Calculated properties

At the HSE level, Al₂Cu₂PtRu (space group Fmm2, no. 42) shows an atomic volume of 14 Å3/atom.